Simulation summary

We ran SevenNet-0 (machine-learned potential) on F substituting for Cl in La3Ga4Cl (space group I4/mcm) (1 in 4) and found that its substitutional energy is -1.6 eV.
We ran HSE06 on a (100)-oriented MgCu5 surface (space group C2/m) (t_film = 7.8 Å) and found that its WF is 4.4 eV.
When a neutral vacancy on the nitrogen sublattice (next to 4 In and 2 Sc) in Sc2In2GaN5 (space group Immm) (30-atom supercell, referenced to the pure elements) is calculated with HSE06 (remark: doubtful: it includes the strain energy of another functional's geometry), the defect formation enthalpy ΔHf is 2.7 eV.
We ran HSE06 on the (0001) surface of Ta2Mo3 (space group R-3m) (9.3 Å film) (remark: doubtful: it includes the strain energy of another functional's geometry) and found that its surface energy per unit area is 3.9 J/m^2.
We ran PBEsol on a (100)-oriented CeOBiS2 surface (space group P4/nmm) (t_film = 4.0 Å) and found that its spin polarisation near the Fermi level is 87.37 % and its largest local spin magnetic moment μ_spin is 0.647 μ_B.
We ran HSEsol on a (100)-oriented Ti2VO4 surface (space group Fdd2) (t_film = 4.7 Å) and found that its magnetic moment per atom is 0.1 Bohr magnetons per atom.
We ran HSE06 on SmBi2O4Br (space group P4/mmm) and found that its largest local spin magnetic moment μ_spin is 4.972 μ_B.
When a neutral vacancy on the iridium sublattice in IrAsTe (space group Pmn21) (24-atom supercell, referenced to the pure elements) is calculated with PET-OMat-S (machine-learned potential), the defect formation enthalpy ΔHf is 2.6 eV.
When AuI (space group Cmme) is calculated with DD-r2SCANH, the calculated width of the largest electronic gap close to EF is 2.337 eV and the calculated gap between the highest occupied and lowest unoccupied levels is 2.337 eV.
When a neutral Ti vacancy (site 1 of 2) in Ti6C5F (space group C2/m) (36-atom cell, from the pure elements) is calculated with r2SCAN, the defect formation enthalpy ΔHf is 6.2 eV.
When a (110)-oriented Ni4Zn surface (space group I4/m) (t_film = 3.9 Å) is calculated with PBEsol+SOC, the calculated band-gap energy is 0.0 eV.
When a (110)-oriented Ti2Ni2AlBi surface (space group I-42d) (t_film = 10.3 Å) is calculated with MACE-MPA-0 (machine-learned potential), the surface energy per unit area is 1.3 J/m^2.
When a sheet of Mg2VI6 (space group P-31m) (2 layers) is calculated with HSE06+D3, the VBM depth below vacuum is 6.5 eV.
When a platinum atom occupying a tungsten lattice site in D019 WIr3 (space group P63/mmc) (1-in-6 replacement) is calculated with LDA (remark: doubtful: it includes the strain energy of another functional's geometry), the substitutional energy is 2.1 eV.
We ran vdW-DF3-opt1 on a (010)-oriented Cs2SnZn2Te4 surface (space group C2/m) (t_film = 9.0 Å) and found that its VBM depth below vacuum is 4.1 eV.
When Au substituting for Ga in Ga2S2Te (space group I41md) (1 in 12) is calculated with PBEsol, the calculated width of the largest electronic gap close to EF is 1.705 eV and the calculated gap between the highest occupied and lowest unoccupied levels is 0.000 eV.